First-principles data

the reaction Ru(CH3)Cp(CO)* → Ru(CH3)(Cp)* + CO* on Ru(0001) was studied in optB88-vdW//rev-vdW-DF2 (remark: the same calculation in rev-vdW-DF2 missed its lab check), where its E_a from the adsorbed reactant equals 0.14 eV.
the reaction Mo(C6H6)2* → Mo(cyclo[CCHCHCHCHCH])(C6H6)* + H* on Mo(110) precovered with 11.4 H per nm² (1.75 nm² cell) was studied in optB88-vdW//rev-vdW-DF2 (remark: the same calculation in rev-vdW-DF2 missed its lab check on clean surfaces' barriers; the barrier may be too high, as the path starts above the reactants' lowest state), where its E_a from the adsorbed reactant equals 0.70 eV and its ΔE_TS relative to the clean surface (gas-phase reference for both) equals 0.35 eV.
Within rev-vdW-DF2, the surface reaction Al(C2H5)Cl_ads → Al(C2H5)_ads + Cl_ads on IrAl(110), Al/Ir termination (remark: this method missed its lab check) is found to have an E_a from the adsorbed reactant of 0.19 eV.
the reaction CH2NH2* → CH2* + NH2* on Ir(111) was studied in r2SCAN+rVV10//rev-vdW-DF2 (remark: the same calculation in rev-vdW-DF2 missed its lab check), where its E_a from the adsorbed reactant equals 1.95 eV.
the reaction NiCp2* → Ni(cyclo[CCHCHCHCH])(Cp)* + H* on Ni-terminated δ-Ni2Si(100) (axes b < a < c) was studied in RPBE//rev-vdW-DF2, where its E_a from the adsorbed reactant equals 1.12 eV and its TS energy vs. gas-phase reactant equals 0.69 eV.
Within optB88-vdW//rev-vdW-DF2, dissociation of adsorbed CH3N into CH2N* and H* on Si-terminated t-WSi2(112) (tetragonal) (remark: the same calculation in rev-vdW-DF2 missed its lab check; the surface itself rearranges) is found to have an E_a from the adsorbed reactant of 1.42 eV.
Within r2SCAN+rVV10//rev-vdW-DF2, the dissociation of adsorbed CHNH2 into adsorbed CHNH and H on Rh(111) (remark: the same calculation in rev-vdW-DF2 missed its lab check; the slab's lower magnetic state isn't used) is found to have an E_a from the adsorbed reactant of 1.07 eV.
decomposition of adsorbed CH3C(N)NC(CH2)CH2 to adsorbed CH2C(CH2)N and adsorbed CH3CN on the Cu(111) surface was studied in optB88-vdW//rev-vdW-DF2 (remark: the same calculation in rev-vdW-DF2 missed its lab check), where its E_a from the adsorbed reactant equals 1.26 eV.
SiH3N(CH3)2* dissociation to N(CH3)2* and SiH3* on the silicon-terminated hexagonal MoSi2(10-11) surface was studied in r2SCAN+rVV10//rev-vdW-DF2 (remark: the same calculation in rev-vdW-DF2 missed its lab check), where its E_a from the adsorbed reactant equals 0.39 eV and its TS energy vs. gas-phase reactant equals -0.35 eV.
Within rev-vdW-DF2, HF* → F* + H* on Ni/Si-terminated NiSi(111) (remark: this method missed its lab check) is found to have an E_a from the adsorbed reactant of 0.21 eV and a TS energy vs. gas-phase reactant of -0.03 eV.
Within RPBE//rev-vdW-DF2, the reaction Ta((CH3)3CN)(N(CH3)2)* → Ta((CH3)3CN)* + N(CH3)2* on N-terminated ε-TaN(10-11) (remark: only an estimate, as no saddle converged) is found to have an E_a from the adsorbed reactant of 0.56 eV.
Within rev-vdW-DF2, the CHOH* fragmentation step giving CH* + OH* on a TiN(100) slab with an N/Ti mixed termination (remark: this method missed its lab check) is found to have an E_a from the adsorbed reactant of 0.32 eV.